Computed values

4H-carborundum [No. 186], Al substituting for C (Al$_{\mathrm{C}}$), 4H structure, defect on C_h with net charge +1 and 2 unpaired electrons, carrier scattering not included, mean over crystal directions
functional: PBEsol (partly with r2SCAN force constants) + T-matrix and Boltzmann transport
remark: the same calculation in r2SCAN missed its lab check on dopants that give free carriers; the defect's scattering is probably a little low; leaves out scattering by the defect's spin or reorientation; rough, as it's largely extrapolated to long waves; from a small supercell, whose images affect the defect strongly; sensitive to a small gap between the defect's levels
lattice thermal conductivity at 300 K (1e21 defects/cm³): 50.0 W/(m K)